According to HSE06 hybrid DFT, the (101) Ga4Mn2Y surface (I4/mmm) (12.1 Å film) has a DOS near EF (about ±0.2 eV) of 0.354 states/eV per atom, a spin polarization near the Fermi level of -34.60 % and a max. atomic spin moment ms of 4.399 μB.
According to BEEF-vdW, a (110) thin film of SnPd (about 10 Å thick, with Pb for the outermost Sn) has a DOS near EF (about ±0.2 eV) of 0.362 states/eV per atom.
At the HSE06 hybrid DFT level, Au5Ag (Cmmm) shows a DOS near EF (about ±0.2 eV) of 0.246 states/eV per atom.
At the DFT (PBEsol) level, the (110) Pt5Fe surface (P4/mmm) (7.7 Å film) shows a spin polarization near the Fermi level of -6.62 % and a max. atomic spin moment ms of 3.201 μB.
At the SCAN+rVV10 level, MgMnIn4S8 (R3m) shows a total magnetic moment per atom of 0.36 μ_B/atom.
According to DFT (PBEsol), neutral C_i in La2H5 (I4_1/amd) (28-atom cell, H-rich) has a defect formation enthalpy ΔHf of 1.52 eV.
According to r2SCAN meta-GGA, a neutral P-on-Al antisite in Ga3Al2P3Sb2 (Cm) (30-atom cell, from the pure elements) has a defect formation enthalpy ΔHf of 2.99 eV.
According to HSE06 hybrid DFT, a neutral native vanadium interstitial in VRbP2S7 (C2) (33-atom cell, from the pure elements) (remark: doubtful: a label or description may not fit the structure that was computed) has a defect formation enthalpy ΔHf of 0.44 eV.